Calculated properties

CsRb₂BP₂ in C2/c
functional: r2SCAN+rVV10
Bader partial charge averaged over Cs sites: 0.74 e
Bader partial charge averaged over Rb sites: 0.78 e
Bader partial charge averaged over B sites: -1.14 e
Bader partial charge averaged over P sites: -0.58 e